Calculated properties

Within r²SCAN, the AgPd6Mn2 (100) surface [C2/m] (4.1 Å film) (remark: not the ground state) is found to have a specific surface energy of 1.7 J/m².
the In2SrI4 (100) surface [C2/m] (6.1 Å film) was studied in PBEsol+D3(BJ) (remark: doubtful: it includes the strain energy of another functional's geometry), where its specific surface energy equals 0.2 J/m².
Within HSE12s+SOC, the Cu4Ni2Y (101) surface [I4/mmm] (3.8 Å film) (remark: doubtful: it includes the strain energy of another functional's geometry) is found to have a specific surface energy of 1.5 J/m².
Within PET-OMat-S (machine-learned potential), the AlIn2Sb3 (010) surface [Imm2] (13.5 Å film) is found to have a specific surface energy of 0.4 J/m².
Within HSE06, the Sn2AgMgSr (100) surface [I-4m2] (6.9 Å film) (remark: doubtful: it includes the strain energy of another functional's geometry) is found to have a specific surface energy of 0.8 J/m².
Within MS1, the RuSrP (100) surface [P4/nmm] (10.0 Å film) (remark: doubtful: it includes the strain energy of another functional's geometry) is found to have a specific surface energy of 1.2 J/m².
Within r²SCAN, the TaGeSb (100) surface [P4/nmm] (7.4 Å film) is found to have a specific surface energy of 1.6 J/m².
the NiPd3Fe4 (010) surface [C2/m] (6.8 Å film) was studied in SevenNet-0 (machine-learned potential), where its specific surface energy equals 1.9 J/m².
The (11-20) surface of Hf3ZrBi2P2 [P3m1] (9.5 Å film) was studied in GGA-PBEsol, where its specific surface energy equals 1.7 J/m².
the PdScP (001) surface [Pnma] (14.9 Å film) was studied in HISS (remark: doubtful: it includes the strain energy of another functional's geometry), where its specific surface energy equals 1.9 J/m².
Within GGA-PBEsol, the Pd8Nb (100) surface [I4/mmm] (12.4 Å film) is found to have a specific surface energy of 2.1 J/m².
the SnPb2STe2 (11-20) surface [P-3m1] (8.8 Å film) was studied in GGA-PBEsol, where its specific surface energy equals 0.3 J/m².
the AlCoF6 (10-10) surface [R-3] (7.2 Å film) was studied in LDA (remark: doubtful: it includes the strain energy of another functional's geometry), where its specific surface energy equals 1.2 J/m².
Within PET-OMat-S (machine-learned potential), the Al4Co2Ru3Ta (010) surface [Amm2] (4.2 Å film) is found to have a specific surface energy of 2.2 J/m².
The (100) surface of RuIn3 [Pnma] (3.6 Å film) was studied in GGA-PBEsol, where its specific surface energy equals 0.9 J/m².
Within SG4, the (110) surface of MgLa2 [P4/mmm] (7.9 Å film) (remark: doubtful: it includes the strain energy of another functional's geometry) is found to have a specific surface energy of 0.8 J/m².
the Mo3Nb (110) surface [Fm-3m] (8.9 Å film) was studied in r2SCAN+D3(BJ)-ATM, where its specific surface energy equals 3.2 J/m².
The (001) surface of TlAt [Fm-3m] (7.0 Å film) was studied in HISS (remark: doubtful: it includes the strain energy of another functional's geometry), where its specific surface energy equals 0.1 J/m².
Within r2SCAN+SOC, the Sn2InAg (110) surface [P4/mmm] (7.0 Å film) is found to have a specific surface energy of 0.4 J/m².
Within r²SCAN, the CaCl2 (101) surface [P4_2/mnm] (13.9 Å film) (remark: doubtful: the cells may differ in a second way, such as a distortion that only some of them made, so their differences needn't come from the stated change) is found to have a specific surface energy of 0.3 J/m².
the YHOSe (100) surface [P2_1/m] (20.6 Å film) was studied in LDA (remark: doubtful: it includes the strain energy of another functional's geometry), where its specific surface energy equals 0.6 J/m².
the YCa4Se5 (110) surface [I4/mmm] (11.6 Å film) was studied in HISS (remark: doubtful: it includes the strain energy of another functional's geometry), where its specific surface energy equals 0.4 J/m².
the NiZr2S4 (010) surface [Cm] (7.3 Å film) was studied in SevenNet-l3i5 (machine-learned potential), where its specific surface energy equals 0.7 J/m².
the SnZrScC (11-20) surface [P6_3mc] (5.0 Å film) was studied in GGA-PBEsol, where its specific surface energy equals 2.0 J/m².
Within PET-OMAD-S (machine-learned potential), the InAgMg2Se4 (010) surface [Cm] (8.5 Å film) is found to have a specific surface energy of 0.4 J/m².
Within GGA-PBEsol, the VNb5 (110) surface [C2/m] (6.1 Å film) is found to have a specific surface energy of 2.7 J/m².
the BiPd8Pt2 (100) surface [C2/m] (20.7 Å film) was studied in HSE06 (remark: doubtful: it includes the strain energy of another functional's geometry), where its specific surface energy equals 1.9 J/m².
Within GGA-PBEsol, the ScYN2 (001) surface [I4_1/amd] (13.9 Å film) is found to have a specific surface energy of 1.2 J/m².
Within PET-OMAD-S (machine-learned potential), the AuPdYMg (110) surface [F-43m] (7.2 Å film) is found to have a specific surface energy of 1.0 J/m².
the NiPdCo2 (11-20) surface [P-6m2] (3.8 Å film) was studied in HSE06 (remark: doubtful: it includes the strain energy of another functional's geometry), where its specific surface energy equals 1.2 J/m².
the AlAuNiZr (10-10) surface [P-3m1] (14.7 Å film) was studied in r2SCAN+rVV10, where its specific surface energy equals 2.4 J/m².
Within r²SCAN, the Ni3Ta (0001) surface [R-3m] (12.8 Å film) is found to have a specific surface energy of 2.4 J/m².